First-principles data

Within r2SCAN meta-GGA, a single S atom inserted into amorphous Ti42Si8N50 (in one cell, at the most stable site, with nearby atoms Si 2.19, Ti 2.31, Ti 2.56 Å away) (remark: a most stable site has a host atom moved to another place, and a lower one may have been missed; a learned potential made the glass) is found to have an AIM charge of S of -1.16 e, a rough estimate of the partial volume of sulfur of 4.5 Å3 and a max. host atom displacement (Si moves most) of 3.01 Å. the intermediate in the aqueous cleavage of the Si-C bond of SiF3-CH2CH2SiH3 (a cluster model of SiC or SiCO) by F⁻ (3 further explicit waters, etchant at 1 mol/L, associative path; at this point: adduct) was studied in ωB97M-V/SMD//B3LYP-D4, where its Wiberg index of the scissile Si–C bond to the leaving group equals 0.70, its IAO-derived charge of the silicon center equals 1.89 e, its IAO charge on the leaving C equals -0.72 e and its Si-O Wiberg bond order (new bond) equals 0.31. A Ga atom (bonded to 4 O and 1 H; to 4 O without the defect; 1.77 Å from the defect) at interstitial H (charge -1; as H on metal; nearest metals Zn at 1.6 Å, Ga at 1.8 Å, Zn at 2.4 Å, Ga at 3.0 Å and Zn at 3.1 Å) in a-GaZnO (Ga:Zn = 1:1) was studied in r2SCAN meta-GGA (remark: not checked against measurements; a learned potential made the glass; usually not the lowest form at this charge; without the cell's charged background, about 0.2 eV higher per unit of positive charge; with the core hole its sign may differ), where its initial-state Ga 1s core-level binding energy shift relative to the Ga average in the defect-free film equals -0.16 eV and its ΔEB(Ga 1s, initial state) with respect to the same site in the defect-free cell equals -0.30 eV. The reaction Hf-O + HCl → Hf-Cl + H-O of one molecule with one Hf-O bond in Hf2Si2O5N2 in non-crystalline form (attack on Hf bonded to 4 O and 2 N, cleaving one typical 1.97 Å bond to O that bridges 2 Hf at 132°) was studied in r2SCAN on r2SCAN+rVV10 geometries (remark: the same calculation in r2SCAN+rVV10 missed its lab check on reaction energies; a learned potential made the glass; other bonds change too; the search is unsure in glasses with a metal; the molecule falls apart with no barrier; the attacked bond doesn't fully break), where its net reaction energy E_rxn (reference: molecule in vacuum and empty glass matrix, negative values favorable) equals 0.73 eV. Within LDA + Kubo-Greenwood on PBEsol geometries, structurally amorphous Mo45Si30O25 (quenched from the liquid, stationary atoms) (remark: the same calculation in r2SCAN missed its lab check on glasses; its elements have begun to separate, so it may depend on the cell's size; a learned potential made the glass) is found to have a ρ(T → 0) of 275 μΩ·cm. Within r2SCAN on r2SCAN+rVV10 geometries, a surface N atom (bonded to 2 H and Al, and to Al of the adsorbate; 0.1 Å above the adsorbate-free surface's top heavy atom; one of 2 alike) beside intact adsorbed AlCl3 on NH2/H-terminated AlN(10-10) (one NH2 on each top-layer Al, one H on each top-layer N) (surface concentration Γ = 1.08 nm⁻²) is found to have a Bader atomic charge q(N) in the electronic ground state of -1.66 e and a final-state Bader charge of N, including the core-hole charge of -1.46 e. A surface Zn atom (bonded to 3 O, and to O of the adsorbate; 1.3 Å below the adsorbate-free surface's top heavy atom) beside the adsorbed product of the step O-ZnEt* + OH → O-Zn(OH)* + Et (earlier: ZnEt2 binds at O-H and loses Et as C2H6) on hydroxyl-terminated wurtzite ZnO(0001) with bridging OH at a surface density of 5.6 nm⁻² (surface concentration Γ = 0.92 nm⁻²) was studied in PBEsol ΔSCF on r2SCAN+rVV10 geometries (remark: its lab check passed, but had no case like this; the slab has an unscreened polarization field; the slab's own field lowers the top's lines by roughly 0.2 eV against the substrate's; its calibration, in a metal, may not carry over; the product may have lower forms), where its Zn 2p3/2 core-level binding energy (CLBE, from the surface's pre-adsorption vacuum level, aligned to one measured peak) equals 1024.38 eV. Within r2SCAN meta-GGA, the point defect Cu(Al) in corundum (alumina) (total magnetic moment 2 μB for q = 0 and 1 μB for q = -1) (remark: such values missed their lab check) is found to have a luminescence band width at 0 K for capture of an electron by the defect with charge 0 of 0.69 eV and a PL FWHM (0 K, hole capture, initial charge -1) of 0.63 eV. dangling bond on a silicon atom with two Si and one O nearest neighbors, in the vicinity of the HfO2/Si(001) interface (0.4 Å into the Si from interface 1, the upper (001) face of Si against HfO2, total charge -1, reaction: Si-H → H in one of that atom's back bonds) was studied in r2SCAN meta-GGA (remark: one path at one site in one model; a carrier stays in the bands, so the reacting atoms have another charge; only H's modes are counted; the same calculation in HSE06 missed its lab check), where its ZPE(TS) − ZPE(initial state), H isotope equals -0.064 eV, its ΔE_ZPE‡ (forward, D) equals -0.045 eV, its ΔE_ZPE,rev (H) equals -0.028 eV, its zero-point contribution to the barrier of the back reaction with deuterium equals -0.020 eV, its ΔZPE of reaction for H equals -0.036 eV and its zero-point energy contribution to ΔE of reaction, with deuterium equals -0.026 eV. Within r2SCAN on HSE06 geometries, Ta(Hf)-Al(Hf) in monoclinic hafnium oxide (charge -1, spin 1/2, about C1 symmetry, nucleus: Hf with 7 O at 2.03 to 2.25 Å, 3.38 Å from the atom with the most spin) is found to have a spin density integrated over the atom's Voronoi cell of 0.007 electrons. Within r2SCAN ΔSCF on r2SCAN+rVV10 geometries, a Cl atom (in Cl4Ta; bonded to Ta) of reacted TaCl5 (split into Cl4Ta (on Ir and O) and Cl (on Ir)) on Ir(111)-(2×2) with 0.25 ML of O in fcc sites (surface concentration Γ = 0.98 nm⁻²) (remark: not checked against measurements; other products may be lower) is found to have a ΔEB(Cl 2p3/2) + Φ(adsorbate-free surface), relative to the average over 5 Cl bonded to Ta in gaseous TaCl5 of -2.35 eV, an initial-state part of the Cl 2p3/2 shift (relative to Cl bonded to Ta in gaseous TaCl5, a mean over 5 such atoms, after adding the adsorbate-free surface's work function) of -0.53 eV and a final-state (screening) part of the Cl 2p3/2 shift (relative to Cl bonded to Ta in gaseous TaCl5, a mean over 5 such atoms, after adding the adsorbate-free surface's work function) of -1.82 eV. Within r2SCAN meta-GGA, the 11 non-hydroxyl O atoms (those within 4 Å of the defect) at interstitial H (charge -1; as a hydroxyl; nearest metals Ga at 2.4 Å, Ga at 2.5 Å, Ga at 2.7 Å, Ga at 2.9 Å and Ga at 3.2 Å) in am-Ga2O3 (remark: not checked against measurements; a learned potential made the glass; metals trap two of the electrons; includes a lasting rearrangement of the glass; without the cell's charged background, about 0.2 eV higher per unit of positive charge) is found to have an initial-state contribution to the mean oxygen 1s binding-energy shift from the same atoms in the absence of the defect of -0.15 eV. Within LAK on r2SCAN geometries, an O atom (bonded to 2 In and 1 Ga; to 2 In and 2 Ga without the defect; 2.26 Å from the defect) at an O vacancy (charge +2; the missing O was bonded to 1 In, 1 Ga and 2 Zn; nearest metals Ga at 2.1 Å, Zn at 2.4 Å, In at 2.6 Å, Zn at 2.8 Å and In at 3.1 Å) in a-InGaZnO (In:Ga:Zn = 2:1:2) (remark: such values missed their lab check; a learned potential made the glass; includes a lasting rearrangement of the glass) is found to have a nuclear quadrupole coupling constant C_Q of ¹⁷O of 4.59 MHz. tetragonal (P42/nmc) HfO2 with Al on 3.12% of the cation sites and P on 3.12% of the cation sites (stress-free, one quasi-random Hf30AlPO64 cell) was studied in HSE06 on r2SCAN+rVV10 geometries (remark: not checked against measurements; a more distorted form of the stress-free polar phase is lower; the tetragonal cell is distorted, and is tetragonal only on average), where its highest occupied state relative to that of the ferroelectric Pca2_1 phase (anion alignment) equals -0.12 eV and its CBM position referenced to the CBM of the polar Pca21 phase, using anion alignment equals 0.02 eV. Within DD-PBE0 on r2SCAN geometries, a single Ag atom inserted into an amorphous SiCN:H network with 39 at.% H (net charge 0, mean of the cells) (remark: not checked against measurements; the glass is a bond-switching model) is found to have a migration energy barrier to a distance of 10 Å, referenced to the lowest site of 0.72 eV. Within HSE06 hybrid DFT, Si(Hf)-C(O) in HZO (HfZrO4) in Pc (polar orthorhombic phase, Hf and Zr in alternate (001) planes, charge +1, spin 1/2, on the O site with 2 Hf and 1 Zr at a mean 2.11 Å, about C1 symmetry, nucleus: Zr with 7 O at 2.09 to 2.26 Å, 3.12 Å from the atom with the most spin) (remark: the isotropic part is numerically unsure by about 3 MHz; the isotropic part lacks core polarization) is found to have an a_iso(⁹¹Zr) of -13.5 MHz. P(C)-Mg(Si) in 4H-silicon carbide in P63mc (4H polytype, charge +1, spin 1, on the quasi-cubic site of C and the quasi-cubic site of Si, about Cs symmetry, nucleus: Si with 4 C at 1.86 to 1.92 Å, 1.89 Å from the atom with the most spin, mean of 2 alike) was studied in HSE06 hybrid DFT (remark: the isotropic part lacks core polarization), where its ²⁹Si principal hyperfine coupling constant (smallest in magnitude) equals 10.6 MHz, its middle principal silicon-29 HFC value by magnitude equals 13.4 MHz and its largest-magnitude principal value of the ²⁹Si hyperfine tensor equals 13.8 MHz. Within RPBE on rescaled r2SCAN geometries, one He atom captured by the Al monovacancy in titanium trialuminide (TiAl3) in I4/mmm (vacancy-trapped He, energetically preferred among inequivalent Al sites, 4 Ti and 8 Al nearest neighbours, vacancy creation counted, relative to He gas, extracted Al to the pure element) (remark: not checked against measurements) is found to have a solution energy without ZPE correction of 3.30 eV and a dissolution energy with r2SCAN zero-point correction of 3.36 eV. Ni(dmap)2 adsorbed on Ni/Si-terminated NiSi(111) precovered with 7.8 Ni per nm² (1.54 nm² cell, dmap: 1-dimethylamino-2-propoxide) was studied in optB88-vdW//rev-vdW-DF2 (remark: the same calculation in rev-vdW-DF2 missed its lab check on clean surfaces; an adsorbed state may be short-lived; the clean surface was searched harder than the layer; it binds differently on the clean surface), where its E_ads − E_ads(clean surface), positive if weaker equals 1.40 eV. Within LC-ωPBE-D3(BJ)/SMD//B3LYP-D4, the aqueous etch step in which water breaks the Ge-O bond of Ge(OH)3-OSiH3 (cluster model for SiGe oxide) (in neat water with 2 additional explicit waters, associative route) (remark: this method missed its lab check; the change with temperature is unreliable) is found to have a log10 k (Eyring, per bond, k in s⁻¹, 80 °C, pure water) of 1.6 and a log10 k (Eyring, per bond, k in s⁻¹, 160 °C, pure water) of 1.7. An O atom (bonded to Ru, and to Pt of the surface; one of 3 alike) of intact adsorbed RuO4 on clean (111) surface of platinum (surface concentration Γ = 0.94 nm⁻²) was studied in PBEsol ΔSCF on r2SCAN+rVV10 geometries (remark: not checked against measurements), where its O 1s binding energy shift relative to O bonded to Ru in gas-phase RuO4 (work function of the adsorbate-free surface added) equals -3.58 eV. The etch step (*O)3Si(OSi(CH3)3) + H2O(g) → (*O)2Si(OH)(OSi(CH3)3) + *OH (H2O breaking the Si-O back bond) on amorphous SiO2 with 2.1 OSiMe3 and 2.1 OH per nm² (at the Si that starts bonded to O at 1.59, O at 1.61, O at 1.65 and O at 1.65 Å, whose 1.65 Å bond breaks, 1.45 nm² cell) was studied in rev-vdW-DF2//r2SCAN+rVV10 (remark: not checked against measurements; one patch of a glass that a learned potential made; one site of one small amorphous model), where its E_ads of the reactant (negative if bound) equals -0.31 eV, its product energy relative to the separated reactants equals -1.05 eV and its reaction energy from separated reactants to product at the most favorable site found equals -1.36 eV. the aqueous cleavage of the Sc-N bond of ScCl2(H2O)-NHSc(OH)2(H2O) (a cluster model of ScN) by HCl (3 further explicit waters, etchant at 1 mol/L, its parts already together, a path on which the metal first binds the new group) was studied in PBE0-D3(BJ)/SMD//B3LYP-D4 (remark: this method missed its lab check; the change with temperature is unreliable; the metal has fewer neighbors than in many solids, so may react far more easily than its film; the metal may hold too few waters; ωB97M-V's barriers on metals are below measured ones; forms with a further bridge, which can be much lower, were left out), where its per-bond log10 TST rate (rate in s⁻¹) for 1 M preassociated etchant at T = 80 °C equals 3.7. Within HSE06 ΔSCF, a Ga atom (bonded to 1 O at 1.81 Å and 3 As at 2.55 to 2.65 Å; bonded to the added O; 2.0 Å into the In0.5Ga0.5As from the interface) at an As dangling bond (backed by one Al, one Ga and one In) with O in place of the As (charge 0; 0.7 Å into the In0.5Ga0.5As from the interface) in a stack of Al2O3/As-terminated In0.5Ga0.5As(001) (remark: atoms' shifts narrowly missed their lab check; one small model of the interface; the alloy is an ordered stand-in) is found to have a ΔEB(Ga 2p) relative to the same atom in the defect-free system of -0.05 eV. Within r2SCAN ΔSCF on r2SCAN+rVV10 geometries, a Ti atom (bonded to 4 Cl, and to O of the surface) of intact adsorbed TiCl4 on hydroxylated anatase TiO2(001) surface (4.7 terminal OH/nm²) (surface concentration Γ = 0.78 nm⁻²) (remark: its lab check passed, but had no case like this; the real surface's full reconstruction is left out; its calibration, in a metal, may not carry over; a bond of the surface opens; less sure, as electrons probably drifted into a level that the hole pulls down; less sure for a transition metal in a compound) is found to have a Ti 2p3/2 core-level binding energy (CLBE, from the surface's pre-adsorption vacuum level, aligned to one measured peak) of 463.62 eV. Within ωB97M-V/SMD//B3LYP-D4, acid hydrolysis of the Zr–O bond in the ZrO2 cluster model Zr(OH)3-OZr(OH)3 by aqueous H3O⁺ (extra explicit H2O: 4, etchant: 1 mol/L, reaction type: hydrolysis) (remark: this method missed its lab check; the metal has fewer neighbors than in many solids, so may react far more easily than its film; the metal may hold too few waters; ωB97M-V's barriers on metals are below measured ones; forms with a further bridge, which can be much lower, were left out) is found to have an effective activation Gibbs energy at 25 °C (maximum rise above the lowest preceding minimum, reactants included) of 55.1 kJ/mol and a per-bond log10 TST rate (rate in s⁻¹) for 1 M etchant at T = 25 °C of 3.1. The point defect H(i) in ZnMgO2 in Pmc21 (atomically ordered alloy) was studied in HSE06 hybrid DFT (remark: a lower state may be missing), where its maximum stable charge state, q_max equals 1 e and its lower end of the stable charge-state range equals 0.00 e. The reaction H2O → OH* + H* (dissociative adsorption) on bare Co(0001) (0.84 nm² cell) was studied in transition-state theory on RPBE//r2SCAN+rVV10 (remark: r2SCAN+rVV10 missed its lab check on barriers), where its log10 of the reaction rate per free site in s⁻¹ from the gas at 1 Torr and 100 °C equals -10.1, its log10 of the reaction rate per free site in s⁻¹ from the gas at 1 Torr and 200 °C equals -7.4, its log10 of the reaction rate per free site in s⁻¹ from the gas at 1 Torr and 300 °C equals -5.6 and its log10 of the reaction rate per free site in s⁻¹ from the gas at 1 Torr and 400 °C equals -4.3. the CCF2 adsorbate on Rh(100) was studied in rev-vdW-DF2, where its Bader net charge Q_ads equals -0.55 e, its change in work function due to adsorption of one adsorbate per 1.16 nm² equals 0.20 eV and its maximum harmonic vibrational wavenumber of the adsorbate equals 1274 1/cm. Within r2SCAN on r2SCAN+rVV10 geometries, a C atom (in C4H10AlO; bonded to 3 H and C; one of 2 alike) of the adsorbed product of the step O-H* + AlMe2(OiPr) → O-AlMe(OiPr)* + CH4 on La2O3(0001) (hexagonal, hydroxylated, 10.0 OH/nm²) (surface concentration Γ = 0.83 nm⁻²) (remark: one of several forms of this termination; the surface is metastable, as it has a lower form; the product may have lower forms) is found to have a Bader atomic charge q(C) in the electronic ground state of 0.02 e. Within r2SCAN+rVV10, Mo(C6H6)2 adsorbed on Ru(0001), with a quarter layer of O in hcp hollows (2×2) (coverage 0.99 per nm², intact) (remark: partly dissociated, with a bond stretched by over 18%; at best metastable, as a reacted form is lower in r2SCAN+rVV10; a bond of the surface opens) is found to have a slab deformation energy of 1.43 eV, a distortion energy of the adsorbate, E_dist,ads of 6.70 eV, an interaction energy of the strained adsorbate and surface in the distortion/interaction analysis of -10.08 eV and a non-local van der Waals contribution to the adsorption energy of -1.09 eV. An O atom (bonded to 1 In, 1 Ga and 1 Zn at 1.84 to 2.05 Å) in a-InGaZnO (In:Ga:Zn = 3:2:1) (defect-free, melt-quenched sample 5) was studied in LAK on r2SCAN geometries (remark: such values missed their lab check; a learned potential made the glass), where its nuclear quadrupole coupling constant C_Q of ¹⁷O equals 5.01 MHz.